Computed values

- zirconium aluminum indium nitride (Zr12Al5InN6) (P-62m, no. 189): GGA-PBEsol electronic DOS in a window of about ±0.4 eV centered on the Fermi energy 0.380 states/eV per atom
- MnAl12 (Im-3): vdW-DF-C09 electronic DOS in a window of about ±0.4 eV centered on the Fermi energy 0.290 states/eV per atom
- Hf4TaSe8Te2 (P3m1, no. 156): vdW-DF-cx electronic DOS in a window of about ±0.4 eV centered on the Fermi energy 0.287 states/eV per atom
- V12Cu3Ni (I4/mmm), on the lattice of Ti12Cu3Ni: HSE12s electronic DOS in a window of about ±0.4 eV centered on the Fermi energy 1.003 states/eV per atom
- ruthenium aluminum germanide (Ru6Al5Ge) (Cmmm, no. 65): r²SCAN electronic DOS in a window of about ±0.4 eV centered on the Fermi energy 0.631 states/eV per atom
- Hf4TaS9Te (P3m1): mBEEF electronic DOS in a window of about ±0.4 eV centered on the Fermi energy 0.259 states/eV per atom
- intermetallic NiPdZn10 (Imm2, no. 44), +2.25% uniaxial strain along [010]: GGA-PBEsol electronic DOS in a window of about ±0.4 eV centered on the Fermi energy 0.286 states/eV per atom, strain energy Es 3.025 meV per atom, σ_uniaxial (tensile > 0) 3.217 GPa
- As8Te3 (R-3m, no. 166), at 0.5 GPa: rev-vdW-DF2 (remark: doubtful: the k-mesh, or the interpolation on it, may be too coarse) electronic DOS in a window of about ±0.4 eV centered on the Fermi energy 0.205 states/eV per atom